{"formula": "rubidium gold oxide RbAuO2", "sg": "#63", "case": "(100) facet, 9.4 Å thick", "xc": "DFT-PBE", "computed direct band gap [eV]": 1.384}